crystal	space group	theory	remark	result	measured
GdCuO₂	Pnma, No. 62	HSE06	without scattering by spins	a-axis lattice thermal conductivity at 300 K (BTE, HSE06) 5.30 W/mK; lattice contribution to the thermal conductivity along b at 300 K (Boltzmann transport, HSE06 hybrid functional) 10.22 W/mK; HSE06 lattice thermal conductivity κ_lat in the c direction at 300 K from the phonon Boltzmann equation 6.65 W/mK; directionally averaged lattice thermal conductivity κ_L of the isotopically pure crystal at 300 K from the HSE06 phonon BTE 7.48 W/mK; HSE06 BTE lattice thermal conductivity κ_L in the best-conducting direction at 300 K 10.22 W/mK	-
Be₂GeSiN₄	I4̄, No. 82	HSE06	-	a-axis lattice thermal conductivity at 300 K (BTE, HSE06) 92.21 W/mK; lattice contribution to the thermal conductivity along b at 300 K (Boltzmann transport, HSE06 hybrid functional) 92.21 W/mK; HSE06 lattice thermal conductivity κ_lat in the c direction at 300 K from the phonon Boltzmann equation 112.39 W/mK; phonon mean-free-path at a normalised accumulated thermal conductivity of 0.5 at 300 K (Peierls–Boltzmann equation, HSE06) 257.5 nm; directionally averaged lattice thermal conductivity κ_L of the isotopically pure crystal at 300 K from the HSE06 phonon BTE 115.45 W/mK; four-phonon scattering fraction for heat-carrying phonons at 300 K (BTE, HSE06) 1.2 %	-
Al₂Ge₂O₇	C2/c, No. 15	HSE06	-	a-axis lattice thermal conductivity at 300 K (BTE, HSE06) 12.61 W/mK; lattice contribution to the thermal conductivity along b at 300 K (Boltzmann transport, HSE06 hybrid functional) 13.49 W/mK; HSE06 lattice thermal conductivity κ_lat in the c direction at 300 K from the phonon Boltzmann equation 13.42 W/mK; phonon mean-free-path at a normalised accumulated thermal conductivity of 0.5 at 300 K (Peierls–Boltzmann equation, HSE06) 118.1 nm; directionally averaged lattice thermal conductivity κ_L of the isotopically pure crystal at 300 K from the HSE06 phonon BTE 13.27 W/mK; four-phonon scattering fraction for heat-carrying phonons at 300 K (BTE, HSE06) 9.0 %	-
Cs₄BaSr₃As₄O₁₂	P3, No. 143	HSE06	-	a-axis lattice thermal conductivity at 300 K (BTE, HSE06) 0.99 W/mK; lattice contribution to the thermal conductivity along b at 300 K (Boltzmann transport, HSE06 hybrid functional) 0.99 W/mK; HSE06 lattice thermal conductivity κ_lat in the c direction at 300 K from the phonon Boltzmann equation 0.34 W/mK; phonon mean-free-path at a normalised accumulated thermal conductivity of 0.5 at 300 K (Peierls–Boltzmann equation, HSE06) 15.0 nm; directionally averaged lattice thermal conductivity κ_L of the isotopically pure crystal at 300 K from the HSE06 phonon BTE 0.77 W/mK; four-phonon scattering fraction for heat-carrying phonons at 300 K (BTE, HSE06) 13.1 %	-
CuAlO₂ (copper aluminum oxide)	P6₃/mmc, No. 194	HSE06	-	a-axis lattice thermal conductivity at 300 K (BTE, HSE06) 49.60 W/mK; lattice contribution to the thermal conductivity along b at 300 K (Boltzmann transport, HSE06 hybrid functional) 49.60 W/mK; HSE06 lattice thermal conductivity κ_lat in the c direction at 300 K from the phonon Boltzmann equation 76.56 W/mK; phonon mean-free-path at a normalised accumulated thermal conductivity of 0.5 at 300 K (Peierls–Boltzmann equation, HSE06) 85.0 nm; directionally averaged lattice thermal conductivity κ_L of the isotopically pure crystal at 300 K from the HSE06 phonon BTE 59.80 W/mK; four-phonon scattering fraction for heat-carrying phonons at 300 K (BTE, HSE06) 6.3 %	CuAlO2 (delafossite, R-3m): thermal conductivity 3.5 W/(m K) (298 K, bulk material), thermal conductivity 3.5 W/(m K) (298 K)
Lu₂Hf₂O₇ (lutetium hafnate)	C2/m, No. 12	HSE06	-	a-axis lattice thermal conductivity at 300 K (BTE, HSE06) 5.82 W/mK; lattice contribution to the thermal conductivity along b at 300 K (Boltzmann transport, HSE06 hybrid functional) 5.38 W/mK; HSE06 lattice thermal conductivity κ_lat in the c direction at 300 K from the phonon Boltzmann equation 5.33 W/mK; phonon mean-free-path at a normalised accumulated thermal conductivity of 0.5 at 300 K (Peierls–Boltzmann equation, HSE06) 39.8 nm; directionally averaged lattice thermal conductivity κ_L of the isotopically pure crystal at 300 K from the HSE06 phonon BTE 5.52 W/mK; four-phonon scattering fraction for heat-carrying phonons at 300 K (BTE, HSE06) 11.6 %	-
ruarsite (RuAsS)	-	HSE06	-	a-axis lattice thermal conductivity at 300 K (BTE, HSE06) 42.58 W/mK; lattice contribution to the thermal conductivity along b at 300 K (Boltzmann transport, HSE06 hybrid functional) 39.03 W/mK; HSE06 lattice thermal conductivity κ_lat in the c direction at 300 K from the phonon Boltzmann equation 45.13 W/mK; phonon mean-free-path at a normalised accumulated thermal conductivity of 0.5 at 300 K (Peierls–Boltzmann equation, HSE06) 143.7 nm; directionally averaged lattice thermal conductivity κ_L of the isotopically pure crystal at 300 K from the HSE06 phonon BTE 45.42 W/mK; four-phonon scattering fraction for heat-carrying phonons at 300 K (BTE, HSE06) 1.4 %	-
BeAl4S7	Cc	HSE06	-	a-axis lattice thermal conductivity at 300 K (BTE, HSE06) 10.63 W/mK; lattice contribution to the thermal conductivity along b at 300 K (Boltzmann transport, HSE06 hybrid functional) 10.66 W/mK; HSE06 lattice thermal conductivity κ_lat in the c direction at 300 K from the phonon Boltzmann equation 10.90 W/mK; phonon mean-free-path at a normalised accumulated thermal conductivity of 0.5 at 300 K (Peierls–Boltzmann equation, HSE06) 167.2 nm; directionally averaged lattice thermal conductivity κ_L of the isotopically pure crystal at 300 K from the HSE06 phonon BTE 10.82 W/mK; four-phonon scattering fraction for heat-carrying phonons at 300 K (BTE, HSE06) 7.2 %	-
ilmenite-type zinc metastannate	R3̄, No. 148	HSE06	-	a-axis lattice thermal conductivity at 300 K (BTE, HSE06) 7.26 W/mK; lattice contribution to the thermal conductivity along b at 300 K (Boltzmann transport, HSE06 hybrid functional) 7.26 W/mK; HSE06 lattice thermal conductivity κ_lat in the c direction at 300 K from the phonon Boltzmann equation 5.06 W/mK; phonon mean-free-path at a normalised accumulated thermal conductivity of 0.5 at 300 K (Peierls–Boltzmann equation, HSE06) 40.8 nm; directionally averaged lattice thermal conductivity κ_L of the isotopically pure crystal at 300 K from the HSE06 phonon BTE 6.59 W/mK; four-phonon scattering fraction for heat-carrying phonons at 300 K (BTE, HSE06) 12.6 %	-
Hf(CN₂)₂ (hafnium carbodiimide)	Pbcn, No. 60	HSE06	-	a-axis lattice thermal conductivity at 300 K (BTE, HSE06) 2.95 W/mK; lattice contribution to the thermal conductivity along b at 300 K (Boltzmann transport, HSE06 hybrid functional) 1.80 W/mK; HSE06 lattice thermal conductivity κ_lat in the c direction at 300 K from the phonon Boltzmann equation 1.94 W/mK; phonon mean-free-path at a normalised accumulated thermal conductivity of 0.5 at 300 K (Peierls–Boltzmann equation, HSE06) 18.7 nm; directionally averaged lattice thermal conductivity κ_L of the isotopically pure crystal at 300 K from the HSE06 phonon BTE 2.24 W/mK; four-phonon scattering fraction for heat-carrying phonons at 300 K (BTE, HSE06) 30.0 %	-
monoclinic hafnium molybdate	C2/c, No. 15	HSE06	-	a-axis lattice thermal conductivity at 300 K (BTE, HSE06) 2.58 W/mK; lattice contribution to the thermal conductivity along b at 300 K (Boltzmann transport, HSE06 hybrid functional) 1.95 W/mK; HSE06 lattice thermal conductivity κ_lat in the c direction at 300 K from the phonon Boltzmann equation 2.58 W/mK; phonon mean-free-path at a normalised accumulated thermal conductivity of 0.5 at 300 K (Peierls–Boltzmann equation, HSE06) 13.6 nm; directionally averaged lattice thermal conductivity κ_L of the isotopically pure crystal at 300 K from the HSE06 phonon BTE 2.48 W/mK; four-phonon scattering fraction for heat-carrying phonons at 300 K (BTE, HSE06) 21.3 %	-
LiAlSi7As2	C2/m	HSE06	-	a-axis lattice thermal conductivity at 300 K (BTE, HSE06) 3.30 W/mK; lattice contribution to the thermal conductivity along b at 300 K (Boltzmann transport, HSE06 hybrid functional) 19.52 W/mK; HSE06 lattice thermal conductivity κ_lat in the c direction at 300 K from the phonon Boltzmann equation 17.03 W/mK; phonon mean-free-path at a normalised accumulated thermal conductivity of 0.5 at 300 K (Peierls–Boltzmann equation, HSE06) 60.6 nm; directionally averaged lattice thermal conductivity κ_L of the isotopically pure crystal at 300 K from the HSE06 phonon BTE 13.50 W/mK; four-phonon scattering fraction for heat-carrying phonons at 300 K (BTE, HSE06) 17.7 %	-